Simulation summary

HSE06 predicts that Ga_As near the HfO$_2$/GaAs(110) interface (depth 3.1 Å into GaAs from interface 1 (top GaAs(110)/HfO$_2$ interface), bonded to 4 Ga) (remark: one site in one model; a metastable level; includes a wider rearrangement of the stack; not converged with the cell's size; this method missed its lab check; includes rebonding) has a defect transition level above the valence band of GaAs for charge +2 → +1, without lattice relaxation after the transition of 1.13 eV, an ionic relaxation energy in charge state +1 after a vertical transition from charge state +2 of 0.90 eV and a ΔQ = (Σ m$_i$ ΔR_i²)^½ between charge states +2 and +1 of 19.8 amu^½ Å.

HSE06 predicts that an As vacancy near the interface of Al$_2$O$_3$ on As-terminated GaAs(001) (9.4 Å into the GaAs from interface 1, the upper As-terminated (001) face of GaAs against Al2O3, at a site bonded to 4 Ga) (remark: one site in one model; a metastable level; this method missed its lab check) has a defect transition level above the valence band of GaAs for charge +3 → +2, without lattice relaxation after the transition of 0.49 eV, an ionic relaxation energy in charge state +2 after a vertical transition from charge state +3 of 0.36 eV, a defect transition level above the valence band of GaAs for charge +2 → +3, without lattice relaxation after the transition of -0.31 eV, an ionic relaxation energy in charge state +3 after a vertical transition from charge state +2 of 0.43 eV and a ΔQ = (Σ m$_i$ ΔR_i²)^½ between charge states +3 and +2 of 5.1 amu^½ Å.

HSE06 gives a vacant As site close to the coherent, pseudomorphic In$_{0.5}$Ga$_{0.5}$P/GaAs(001) interface (7.7-Å depth into GaAs relative to interface 1, bonded to 4 Ga atoms) (remark: one site in one model; one charge is only metastable; this method missed its lab check) a defect transition level above the valence band of GaAs for charge +2 → +1, without lattice relaxation after the transition of 0.42 eV, an ionic relaxation energy in charge state +1 after a vertical transition from charge state +2 of 0.65 eV and a ΔQ = (Σ m$_i$ ΔR_i²)^½ between charge states +2 and +1 of 11.5 amu^½ Å.